Calculated properties

With HSEsol, we obtain for a neutral C vacancy in smithsonite (ZnCO3) in R-3c (40-atom cell) a theoretical widest gap in the density of states around E_F of 2.263 eV, a theoretical gap between the highest occupied and lowest unoccupied levels of 1.298 eV, a total spin magnetic moment of the cell of 4 μ_B and a highest spin magnetic moment among all atomic sites of 1.075 μ_B.
With r²SCAN, we obtain for P on the O site (site 2 of 6) in ordered Mg0.125Cd0.125Zn0.75O in #8 (site fraction 1/16) a theoretical widest gap in the density of states around E_F of 0.579 eV and a theoretical gap between the highest occupied and lowest unoccupied levels of 0.000 eV.
Calculations on Bi substituting for Mg (4-fold site) in Mg2Ti3O8 in P63mc (1 in 4) with GGA-PBEsol (remark: doubtful: the moment doesn't fit the electron count, so bands are partly filled on this k-mesh) yield a theoretical widest gap in the density of states around E_F of 1.674 eV and a theoretical gap between the highest occupied and lowest unoccupied levels of 0.000 eV.
With GGA-PBEsol, we obtain for an ultrathin sheet of MoSeTe a theoretical widest gap in the density of states around E_F of 1.398 eV and a theoretical gap between the highest occupied and lowest unoccupied levels of 1.398 eV.
In experiments on undoped CuGaS0.5Se1.5 (alloy, I-42d), the optical gap is 1.67 eV (absorption). Calculations on the neutral Se vacancy (site 1 of 2) in ordered CuGaS0.5Se1.5 in #5 (32-atom host supercell) with GGA-PBE yield a theoretical widest gap in the density of states around E_F of 0.452 eV and a theoretical gap between the highest occupied and lowest unoccupied levels of 0.452 eV.
With HSEsol, we obtain for the neutral Hg vacancy in ordered Mg0.5Hg0.5S in #160 (28-atom host supercell) a theoretical widest gap in the density of states around E_F of 1.338 eV, a theoretical gap between the highest occupied and lowest unoccupied levels of 0.000 eV, a total spin magnetic moment of the cell of 2 μ_B and a highest spin magnetic moment among all atomic sites of 0.230 μ_B.
With GGA-PBE, we obtain for Sr2ScNbO6 in #87 a theoretical widest gap in the density of states around E_F of 3.033 eV and a theoretical gap between the highest occupied and lowest unoccupied levels of 3.033 eV.
Calculations on a neutral O vacancy (next to 1 Mo) in WMoO6 in P4/nmm (32-atom cell) with HSEsol (remark: doubtful: the moment doesn't fit the electron count, so bands are partly filled on this k-mesh) yield a theoretical widest gap in the density of states around E_F of 1.149 eV, a theoretical gap between the highest occupied and lowest unoccupied levels of 0.000 eV, a total spin magnetic moment of the cell of 1 μ_B and a highest spin magnetic moment among all atomic sites of 0.222 μ_B.